Simulation summary

DFT (PBEsol) run on Hf2GeSiO8 in Cmm2, No. 35, silicon-site vanadium, 1 in every 4 substituted finished: substitution energy = 0.72 eV